compound  space group  system  theory  remark  highest optical phonon frequency at Γ [cm^-1]
rhombohedral LuInSe2  R3m, #160  (0001) biaxial strain, ε = +0.5%  HSE06  without LO-TO splitting  165
NaIr2  Fd-3m  -  PET-MAD-S 1.6 (machine-learned potential)  without LO-TO splitting  240
triclinic Sc4GaB3O12  P-1, #2  -  MACE-MPA-0 (machine-learned potential)  without LO-TO splitting  1872
tetragonal TiNbAl2  P4/mmm, #123  -  r2SCAN  without LO-TO splitting  329